r2SCAN+rVV10 gives the (0001) face of trigonal AlGe₂Se (P-3m1, no. 164) a surface energy of 0.12 J/m2.
r2SCAN gives the (0001) face of trigonal Be₇AuSi (P-3m1, no. 164) a surface energy of 0.31 J/m2.